Formula & Space group & System & Method & Remark & Result \\
\hline
slab model of the orthorhombic Pca21 Hf$_{0.5}$Zr$_{0.5}$O$_{2}$ (001) surface (free-standing, 6 cation layers) & - & c-axis polar, Hf and Zr planes alternating, (1×2) cell, 2 OH⁻ adsorbed at the positive polar face and 2 H⁺ at the negative polar face, 2 Lu substituted for Hf and 1 O vacancy in each 53 Å² cell, dopants in the first cation layer of the positive polar face & r²SCAN+rVV10 & this method missed its lab check; includes a lasting rearrangement of the host; includes a rearrangement of a face with the dopants in the middle & segregation energy from the film's middle (negative if favorable) -0.052 eV per Lu \\
NH$_{3}$* → NH$_{2}$* + H* on EtCp-precovered Rh(211) (1.7 EtCp/nm²) & - & 1.78 nm² of surface per periodic cell & harmonic transition-state theory on r²SCAN+rVV10//rev-vdW-DF2 & the same calculation in rev-vdW-DF2 missed its lab check on clean surfaces' barriers; the slab's lower magnetic state isn't used & log10 of the forward rate constant in s⁻¹ (200 °C) 4.1; log10 of the forward rate constant in s⁻¹ (300 °C) 5.5; log10 of the forward rate constant in s⁻¹ (400 °C) 6.5; log10 of the backward rate constant in s⁻¹ (300 °C, per site at unit coverages) 0.9 \\
H_i in a-SnO$_{2}$ & - & independent structural model 6 with 156 atoms & DD-PBE0 & a learned potential made the glass; the activation energy is too high, to judge by measurements on In-Ga-Zn oxides & long-range migration barrier from the deepest site (charge +1) 1.43 eV \\
Ni_3 on single-layer MoTe$_{2}$ & - & - & r²SCAN+rVV10 & this method missed its lab check; reactions weren't searched for, so a lower one may exist & energy of a form that breaks surface bonds, relative to the lowest intact form -0.55 eV \\
the reactant complex of the gas-phase protolysis Sn(CH3)2(OH)2 + H2O → Sn(CH3)(OH)3 + CH4 & - & singlet & ωB97X-D3(BJ) & - & Sn-C distance (bond that the reaction breaks) 2.11 Å; Sn-C Mayer bond order (bond that the reaction breaks) 1.07; H-O distance (bond that the reaction breaks) 0.98 Å; H-O Mayer bond order (bond that the reaction breaks) 0.95; Sn-O distance (bond that the reaction forms) 3.21 Å; Sn-O Mayer bond order (bond that the reaction forms) 0.07 \\
cubic diamond (carbon) & - & substitutional strontium, 1 × 10^20 defects per cm^3, each with charge +1 and 3 unpaired electrons, no phonon scattering by free carriers & PBEsol (partly with r²SCAN force constants) + T-matrix and Boltzmann transport & the same calculation in r2SCAN missed its lab check on dopants that give free carriers; leaves out scattering by the defect's spin or reorientation; from a small supercell, whose images affect the defect strongly & lattice thermal conductivity at 300 K (free paths limited by boundaries to 20 nm) 60.3 W/(m K); lattice thermal conductivity at 300 K (free paths limited by boundaries to 100 nm) 151 W/(m K); lattice thermal conductivity at 300 K (free paths limited by boundaries to 1000 nm) 263 W/(m K) \\
bare NiAl(110) & - & ordered monolayer of the phosphonic acid C11H25O4P (R-PO(OH)2 → RPO3H* + ½ H2, R = 11-hydroxyundecyl), 4.33 molecules per nm², 1 per cell & rev-vdW-DF2 & this kind of calculation missed its lab check & monolayer thickness (from the uncoated surface's top atom to the molecules', not counting H) 15.2 Å \\
Al3Hf & I4/mmm & free-standing 0.44 nm diameter [001] nanowire, D022 structure, 8 atoms per repeat, as Al6Hf2 & r2SCAN meta-GGA & partly reconstructed from the ideal cut; magnetic here, unlike the bulk, perhaps spuriously & mean change in bond length on relaxing from the ideal cut 2.7 %; largest distance between nuclei across the wire 3.3 Å \\
aqueous-phase [Ca(C$_{2}$H$_{5}$O$_{7}$P$_{2}$)(H$_{2}$O)$_{6}$]− & - & distorted capped trigonal prismatic, singlet, ligand bound by 1 phosphoryl O, protonated at alcohol O and phosphoryl O; ligand, in any protonation state: 1-hydroxyethane-1,1-diphosphonate & B3LYP-D4/C-PCM with no outer waters & - & bond length from Ca to the ligand's phosphoryl O 2.274 Å; shortest bond length from Ca to water 2.439 Å; longest bond length from Ca to water 2.474 Å \\
zirconium disilicide & Cmcm & Ar at a vacancy trap on the Si sublattice, energetically preferred site on the Si sublattice & PBEsol on rescaled r²SCAN geometries & not checked against measurements; includes the vacancy's move to another kind of site & log10 of the vacancies per host atom needed to trap half of the Ar (100 °C) -52.1; log10 of the vacancies per host atom needed to trap half of the Ar (400 °C) -29.1; log10 of the vacancies per host atom needed to trap half of the Ar (800 °C) -18.4 \\
gaseous VEt3(OH) & - & name: triethyl(hydroxo)vanadium & ωB97M-V//ωB97X-D3(BJ) & - & V 3d share of the extra electron's orbital in the relaxed anion 90 %; O 2p share of the extra electron's orbital in the relaxed anion 4 %; root-mean-square radius of the extra electron's orbital in the relaxed anion 1.1 Å \\
gaseous Cr(CO)5(NCMe) & - & name: (acetonitrile)pentacarbonylchromium & binary-encounter-Bethe (BEB) theory on G0W0 levels//ωB97X-D3(BJ) & not checked against measurements & electron-impact ionization rate coefficient (Maxwellian electrons, kT = 2 eV) 1.1e-15 m³/s; electron-impact ionization rate coefficient (Maxwellian electrons, kT = 3 eV) 6.2e-15 m³/s; electron-impact ionization rate coefficient (Maxwellian electrons, kT = 5 eV) 3.3e-14 m³/s; electron-impact ionization rate coefficient (Maxwellian electrons, kT = 10 eV) 1.7e-13 m³/s \\